First-principles data

the reaction Al(CH3CH(CH2)CH3)2F* → Al(CH3CH(CH2)CH3)F* + CH3CH(CH2)CH3* on Al-terminated Ni2Al3(10-11) by harmonic transition-state theory on RPBE//rev-vdW-DF2 => log10 of the forward rate constant in s⁻¹ (200 °C) 6.9, log10 of the forward rate constant in s⁻¹ (300 °C) 7.8, log10 of the forward rate constant in s⁻¹ (400 °C) 8.5, log10 of the backward rate constant in s⁻¹ (300 °C, per site at unit coverages) 4.6, log10 of the reaction probability per collision from the gas (300 °C) -3.7
hexagonal-phase La₂O₃(0001), bare, gain peak (mostly the antisymmetric C-H stretch of CH3 bonded to Si; the higher in wavenumber of 2 such) in the infrared difference spectrum (after less before, reacting groups only, field normal to the surface, 20 cm-1 line width) of the step SiMe3(NMe2) → SiMe3* + NMe2*, 1.2 nm² cell by r²SCAN+rVV10 (remark: such values missed their lab check in r2SCAN+rVV10; the product may have lower forms) => harmonic wavenumber 3082 cm-1
reaction Ir(C2H4)2(Cp)* + O* → Ir(C2H4)2* + cyclo[CH(O)CHCHCHCH]* on Ir(100) by rev-vdW-DF2 (remark: this method puts whole depositions too far uphill; a bond is so stretched that an adsorbate may be little more than its pieces) => reaction energy (each species adsorbed separately) -3.36 eV
elementary step HCOOH* → HCO* + OH* on Mo(321) at an Cl precoverage of 7.2 nm⁻², 1.11 nm² cell by RPBE//rev-vdW-DF2 => reverse activation barrier from the separately adsorbed products 2.02 eV, energy of the transition state less that on the clean surface, both relative to the gas 1.30 eV